DFT results

Calculations on NaAuPb$_2$ (#63) with r2SCAN meta-GGA yield a bulk modulus of 40 GPa.
Calculations on BaInBi (Pnma) with r²SCAN+rVV10 yield a volume of 35.9 Å³ per atom.